Computed values

Formula & Space group & System & Theory & Calculated largest spacing between adjacent energy levels near the Fermi level [eV] & Calculated highest occupied to lowest unoccupied eigenvalue gap [eV] \\
\hline
rhombohedral LaCu$_{3}$S$_{3}$ & R-3 & yttrium dopant on a lanthanum site, 1 in 4 & r2SCAN0 & 3.081 & 3.081 \\